We ran r²SCAN+rVV10 on In(TeO₃)F in P2₁/c and found that its mean Bader basin volume V_Bader of In is 11.7 Å³, its mean Bader basin volume V_Bader of Te is 17.5 Å³, its mean Bader basin volume V_Bader of O is 13.9 Å³ and its mean Bader basin volume V_Bader of F is 14.7 Å³. When intermetallic Ni₃Sn₂ in R3̄m is calculated with r2SCAN, the mean Bader basin volume V_Bader of Ni is 12.6 Å³ and the mean Bader basin volume V_Bader of Sn is 19.5 Å³.